{"formula": "α-quartz silicon(IV) oxide", "case": "O-site vacancy, charge -1, spin 1/2, about C1 symmetry, nucleus: O with 2 Si at 1.60 to 1.61 Å, 3.79 Å from the atom with the most spin", "xc": "r2SCAN on HSE06 geometries", "remark": "a lower, rearranged state exists; in a test radical the isotropic part was over 25% off the all-electron value", "isotropic ¹⁷O hyperfine coupling a [MHz]": -10.7, "axial ¹⁷O hyperfine coupling b (A∥ = a + 2b) [MHz]": -0.87}
{"formula": "perovskite-type SrTiO3", "case": "film with -3% biaxial strain in the (111) plane, C2/m symmetry, pseudocubic frame with a ≤ b ≤ c, single-domain state at constant strain and 0 K", "xc": "PBEsol", "remark": "the same calculation in r2SCAN+rVV10 missed its lab check; functionals disagree over twofold along one direction; omits the quantum motion that keeps real SrTiO3 non-polar", "mean static permittivity": 285, "static permittivity normal to the film": 453, "static permittivity along a": 277, "static permittivity along b": 288, "static permittivity along c": 288}